{"compound": "CdAl2SiO6", "space_group": "C2/c", "method": "r2SCAN meta-GGA", "ΔE(VB1–VB2) [eV]": 0.00}